Formula, Symmetry, Case, Functional, Remark, Result
Ba2Mg2SiGe, Pmc21, -, DFT (r2SCAN), -, median energy of optical transitions 1.989 eV
Ba2PdS, R-3m, -, hybrid DFT (HSE06), -, calculated band-gap energy 1.15 eV
Hg3Cu7, C2/m, +1.5% uniaxial strain along [001], DFT (PBEsol), doubtful, ΔE vs. the undeformed cell 0.959 meV atom⁻¹
CaCuO2 (calcium copper oxide), #65, -1.5% (010) biaxial strain, DFT (r2SCAN), -, D(E) averaged from about 0.2 eV below to about 0.2 eV above E_F 0.272 states/eV per atom; ΔE vs. the undeformed cell 4.872 meV atom⁻¹; mean biaxial stress (tension positive) -4.588 GPa